First-principles data

DFT-LDA gives TiCo2Al (Imm2) a calculated bandgap energy of 0.00 eV.
PET-MAD-S 1.6 (machine-learned potential) gives Ca3Cd4 (Immm, #71) a compression modulus of 33 GPa.